With r2SCAN, we obtain for CaNi on amorphous HfO2 (remark: a learned potential made the glass) a vacuum WF of the gate electrode with the dielectric removed of 2.75 eV and an unrelaxed interfacial separation energy per unit area of 2.52 J/m².